Simulation summary

Within PBE, WTeCrO9 (P3m1) is found to have a formation enthalpy of -1.33 eV/atom. CsYO2 (P63/mmc) was studied in MACE-MPA-0 (machine-learned potential), where its formation enthalpy equals -2.75 eV/atom. Within LDA, hexagonal Hf₂Al₃C₄ (P6₃/mmc) (remark: doubtful: it includes the strain energy of another functional's geometry) is found to have a formation enthalpy of -0.57 eV/atom. Within PET-OMAD-S (machine-learned potential), Ag6STeI2 (C2) is found to have a formation enthalpy of -0.08 eV/atom.